{"compound": "FeB-type hafnium monosilicide", "system": "Hf_i^× defect, 32-atom cell", "method": "r2SCAN", "DOS within ~0.4 eV of E_F [states/eV per atom]": 0.362}
{"compound": "NiSi3P4", "space_group": "Fmm2, #42", "system": "Si_Ni^× defect, under +0.75% of biaxial strain in the (110) plane, 32-atom cell", "method": "PBEsol", "average displacement of first-nearest-neighbor atoms away from the defect site [Å]": 0.121, "maximum displacement of a host atom from its unrelaxed position [Å]": 0.176}
{"compound": "(110)-oriented Heusler Ru2TiSn surface", "space_group": "Fm-3m, #225", "system": "8.8 Å film", "method": "r²SCAN+rVV10", "remark": "doubtful", "DOS within ~0.2 eV of E_F [states/eV per atom]": 0.507}
{"compound": "InS (indium monosulfide)", "space_group": "P6_3/mmc, #194", "system": "freestanding sheet, 3 layers", "method": "LDA", "electron affinity χ [eV]": 4.95}